First-principles data

Q: What does r2SCAN+rVV10 give for La6Ir2Te3Se [C2/m]?
A: The La 5d projected DOS at the Fermi level (states/eV per La atom) is 0.63, the La 4f projected DOS at the Fermi level (states/eV per La atom) is 0.071, the Ir 5d projected DOS at the Fermi level (states/eV per Ir atom) is 0.075, the Te 5s projected DOS at the Fermi level (states/eV per Te atom) is 0.007, the Te 5p projected DOS at the Fermi level (states/eV per Te atom) is 0.13 and the Se 4p projected DOS at the Fermi level (states/eV per Se atom) is 0.032.

Q: What does DFT-r2SCAN give for Sr₃O₆As [Cmc2₁]?
A: The energy above the hull (EAH) is 83 meV/atom, the E_coh per atom is 5.00 eV atom⁻¹ and the crystallographic density Dx is 4.32 g/cm³.

Task: estimate the DFT-r2SCAN result for RuMnLaGe₂ [I-4m2].
Answer: perceptual lightness L* 75, CIELAB a* -1, color parameter b* 3 and CIELAB chroma C* 4

Task: estimate the DFT-r2SCAN result for Mg2ZnSb2 [P3m1].
Answer: cell volume per atom 24.7 Å³ per atom

Q: What does DFT-r2SCAN give for YAsO₃ [R3m]?
A: The hole eff. mass (ab plane) is 3.8 m_e and the c-axis hole mass mh,c is 22 m_e.

Q: What does DFT-r2SCAN give for Ag₃MgSr₂ [Fmmm]?
A: The cell volume per atom is 28.0 Å³ per atom.

Q: What does DFT-r2SCAN give for Yb₂Ba₃O₅Te [P4/mmm]?
A: The K0 is 73 GPa.

Task: estimate the r2SCAN+U+rVV10 result for Pm2MnCl8 [C2/m].
Answer: shortest Mn–Cl distance 2.55 Å and shortest Pm–Cl distance 2.70 Å

Q: What does r2SCAN+U give for VY₂O₅ [C2/c]?
A: The calculated bandgap is 1.17 eV.

Q: What does DFT-r2SCAN give for CuPd₄Fe [Cmmm]?
A: The formation enthalpy is -0.16 eV atom⁻¹.

Q: What does r2SCAN shifted to the HSE06 gap give for chalcopyrite GaInP₂?
A: The zero-frequency electronic refractive index is 3.01, the ε∞ is 9.08, the RI at 589 nm is 3.44, the zero-frequency electronic birefringence Δn(0) is 0.021, the birefringence value (Δn) at λ = 589 nm is 0.020 and the optical absorption edge at 1 μm⁻¹ (direct transitions only) is 2.02 eV.

Task: estimate the DFT-r2SCAN result for AlZn₂CuSc₄ [R-3m].
Answer: average Bader charge of Sc 1.43 e, average Bader charge of Cu -1.71 e, average Bader charge of Zn -1.36 e and average Bader charge of Al -1.29 e